Calculated properties

We ran r2SCAN on a 2D sheet of YTe₂I₂ and found that its mean nearest-neighbor separation is 2.875 angstrom, its thickness t measured between outermost atomic centres is 4.267 angstrom, its a is 7.954 angstrom, its b is 14.86 angstrom and its Y-site bond length averaged over the 8 nearest neighbours is 3.169 angstrom.
When CuAlSiSe4 [I-4] (-3% biaxial strain in the (001) plane) is calculated with PBE, the a is 5.355 angstrom, the lattice parameter c is 11.00 angstrom, the ρ is 4.577 g/cm3, the mean nearest-neighbor separation is 2.344 angstrom, the shortest Se–neighbor distance in the first coordination shell is 2.312 angstrom and the longest Se–neighbour distance in the first coordination sphere is 2.426 angstrom. As measured, unstrained CuAlSiSe4 (tetragonal) has a density of 4.23 g/cm³.
When PbLa₂S₄ [I4̄2d, No. 122] (+3% axial strain in the [110] direction) is calculated with PET-MAD-S 1.6+D3(BJ) (machine-learned potential), the average volume per atom is 24.3 A^3/atom.
When H4MgCdO4 [C2/m] is calculated with HSE06@PBE, the computed minimum vertical band gap is 4.633 eV.
We ran PBEsol on Co₆NbAl [P4/mmm, No. 123] and found that its computed VBM–CBM gap is 0.00 eV.
We ran PBEsol on Hf2TiN3 [Immm] (-1.6% biaxial strain in the (001) plane) and found that its density of states N(E) averaged over approximately E_F ± 0.2 eV is 0.367 states/eV per atom.
We ran PBEsol on a 2D sheet of CdMgCl₄ and found that its electron affinity is 3.64 eV.
We ran AM05 on Ba₈NBi₄F [C2/m, No. 12] and found that its CBM effective mass is 0.11 m_e.
We ran PET-MAD-S 1.6 (machine-learned potential) on InAlSb2 [Cm] (+0.75% biaxial strain in the (010) plane) and found that its energy difference ΔE with respect to the unstrained lattice is 0.936 meV atom⁻¹ and its ⟨σ_∥⟩ (tension positive) is 0.644 GPa.
We ran r2SCAN on Ca2ScNbO6 [P4/mmm] and found that its ρ is 4.037 g/cm3, its mean nearest-neighbor separation is 2.107 angstrom, its a is 4.004 angstrom, its lattice parameter c is 8.059 angstrom and its Ca-site bond length averaged over the 12 nearest neighbours is 2.852 angstrom.
When LaTe [Fm-3m] (on the lattice of YTe) is calculated with PBE, the elastic stiffness coefficient c44 is 3.18 GPa.
We ran vdW-DF-C09 on Ca3AsSb [Pm-3m] and found that its computed VBM–CBM gap is 0.48 eV.